Crystal  Space group  System  Method  Remark  Result  lab value
Cd<sub>2</sub>Se<sub>7</sub>O<sub>16</sub>  P1  temperature: 300  Boltzmann equation in r²SCAN  -  average κ<sub>L</sub> (r2SCAN, 300 K) 0.65 W/m-K; smallest eigenvalue of the κ<sub>L</sub> tensor at 300 K (r2SCAN-BTE) 0.53 W/m-K; r2SCAN Boltzmann-transport lattice thermal conductivity anisotropy (highest/lowest direction) at 300 K 1.49; mean ratio of phonon line width to phonon frequency at 300 K (DFT-BTE, r2SCAN) 6.25 %; off-diagonal fraction κ<sub>OD</sub>/κ<sub>L</sub> at 300 K (BTE, r2SCAN) 52.53 %  -
LiB3O5  P21  temperature: 300  Boltzmann equation in r²SCAN  -  average κ<sub>L</sub> (r2SCAN, 300 K) 5.1 W/m-K; smallest eigenvalue of the κ<sub>L</sub> tensor at 300 K (r2SCAN-BTE) 3.42 W/m-K; r2SCAN Boltzmann-transport lattice thermal conductivity anisotropy (highest/lowest direction) at 300 K 1.96; mean ratio of phonon line width to phonon frequency at 300 K (DFT-BTE, r2SCAN) 5.80 %; off-diagonal fraction κ<sub>OD</sub>/κ<sub>L</sub> at 300 K (BTE, r2SCAN) 21.00 %  LiB3O5 (Pna21): thermal conductivity = 3.5 W/(m K) (single crystal, direction-dependent)
In3O3N  R3m  temperature: 300  Boltzmann equation in r²SCAN  -  average κ<sub>L</sub> (r2SCAN, 300 K) 4.5 W/m-K; smallest eigenvalue of the κ<sub>L</sub> tensor at 300 K (r2SCAN-BTE) 4.06 W/m-K; r2SCAN Boltzmann-transport lattice thermal conductivity anisotropy (highest/lowest direction) at 300 K 1.16; mean ratio of phonon line width to phonon frequency at 300 K (DFT-BTE, r2SCAN) 6.12 %; off-diagonal fraction κ<sub>OD</sub>/κ<sub>L</sub> at 300 K (BTE, r2SCAN) 8.17 %  -
SnGeSi<sub>2</sub>  I-42d  temperature: 300  Boltzmann equation in r²SCAN  -  average κ<sub>L</sub> (r2SCAN, 300 K) 55.0 W/m-K; smallest eigenvalue of the κ<sub>L</sub> tensor at 300 K (r2SCAN-BTE) 50.64 W/m-K; r2SCAN Boltzmann-transport lattice thermal conductivity anisotropy (highest/lowest direction) at 300 K 1.13; mean ratio of phonon line width to phonon frequency at 300 K (DFT-BTE, r2SCAN) 0.19 %; off-diagonal fraction κ<sub>OD</sub>/κ<sub>L</sub> at 300 K (BTE, r2SCAN) 0.33 %  -
ZnTcO3  R3c  temperature: 300  Boltzmann equation in r²SCAN  without scattering by spins  average κ<sub>L</sub> (r2SCAN, 300 K) 4.48 W/m-K; smallest eigenvalue of the κ<sub>L</sub> tensor at 300 K (r2SCAN-BTE) 4.22 W/m-K; r2SCAN Boltzmann-transport lattice thermal conductivity anisotropy (highest/lowest direction) at 300 K 1.19  -
Al<sub>4</sub>SiO<sub>8</sub>  C2/m  temperature: 300  Boltzmann equation in r²SCAN  -  average κ<sub>L</sub> (r2SCAN, 300 K) 27.7 W/m-K; smallest eigenvalue of the κ<sub>L</sub> tensor at 300 K (r2SCAN-BTE) 17.12 W/m-K; r2SCAN Boltzmann-transport lattice thermal conductivity anisotropy (highest/lowest direction) at 300 K 2.42; mean ratio of phonon line width to phonon frequency at 300 K (DFT-BTE, r2SCAN) 1.02 %; off-diagonal fraction κ<sub>OD</sub>/κ<sub>L</sub> at 300 K (BTE, r2SCAN) 2.00 %  -
SnGa<sub>3</sub>ZnN<sub>5</sub>  P2<sub>1</sub>  temperature: 300  Boltzmann equation in r²SCAN  -  average κ<sub>L</sub> (r2SCAN, 300 K) 62.6 W/m-K; smallest eigenvalue of the κ<sub>L</sub> tensor at 300 K (r2SCAN-BTE) 51.18 W/m-K; r2SCAN Boltzmann-transport lattice thermal conductivity anisotropy (highest/lowest direction) at 300 K 1.36; mean ratio of phonon line width to phonon frequency at 300 K (DFT-BTE, r2SCAN) 0.30 %  -
HfEr<sub>2</sub>SeS<sub>4</sub>  Pnma  temperature: 300  Boltzmann equation in r²SCAN  -  average κ<sub>L</sub> (r2SCAN, 300 K) 3.13 W/m-K; smallest eigenvalue of the κ<sub>L</sub> tensor at 300 K (r2SCAN-BTE) 2.37 W/m-K; r2SCAN Boltzmann-transport lattice thermal conductivity anisotropy (highest/lowest direction) at 300 K 1.49; mean relative phonon linewidth at 300 K (r2SCAN) 1.8 %; off-diagonal fraction κ<sub>OD</sub>/κ<sub>L</sub> at 300 K (BTE, r2SCAN) 7.93 %  -